Formula	Symmetry	Case	Method	Remark	Result
CoTaSi	Cmcm, #63	-	PET-OMat-S (machine-learned potential)	-	lowest zone-center optical phonon frequency (negative if imaginary) 111.5 cm⁻¹
Sr2V3O8	C2/m	-	r²SCAN	-	volume 13.1 A^3/atom
ScPd6Ge2	P-62m	-	PET-MAD-S 1.6 (machine-learned potential)	-	ΔHf -0.55 eV/atom
Ba2Sr2SnS5	P1	P1 order with 50% unlike pairs	LDA	doubtful: it includes the strain energy of another functional's geometry	energy per atom referenced to the Cm atomic arrangement -6.606 meV atom⁻¹
HgZnSSe	R3m	+1.5% biaxial strain in the (0001) plane	PET-MAD-S 1.6+D3(BJ) (machine-learned potential)	-	volume 24.3 A^3/atom
Cu4PbSiS4Se2	Cm	-1.2% biaxial strain in the (001) plane	LDA	-	calculated bandgap energy 0.00 eV
Al3PtRu2	P4/mmm, #123	at a pressure of 5 GPa	r²SCAN	-	calculated bandgap energy 0.00 eV
HoInSe2	R-3m	-	PBEsol	-	magnetization M 0.95 μ_B/atom
UAu2B2C	I4/mmm	-	r²SCAN	-	calculated bandgap energy 0.00 eV
Nb6MnMg	Pm-3	-	r²SCAN	-	unit cell dimension a 5.158 Å; theoretical density 7.705 g/cm3; average distance from each atom to its closest neighbor 2.579 Å; distance from manganese to the closest atom in its first coordination shell 2.861 Å; maximum first-shell bond length around manganese 2.861 Å
TiCs2Cl4IBr	I4mm, #107	-	BEEF-vdW	-	calculated minimum direct band gap 1.340 eV
SnSc8P6	R-3, #148	at a pressure of 1.5 GPa	PBEsol	-	bulk elastic modulus 63 GPa